Computed values

formula	symmetry	functional	electron effective mass m* [m0]
CdSiN2	Pna21	r²SCAN	0.34
Na2NiPtO4	P2/m, No. 10	r²SCAN+U	1.10
MnCr3(PO4)4	Pm, No. 6	r²SCAN+U	3.50
C26H16N2S2	P-1, No. 2	r²SCAN+rVV10	1.50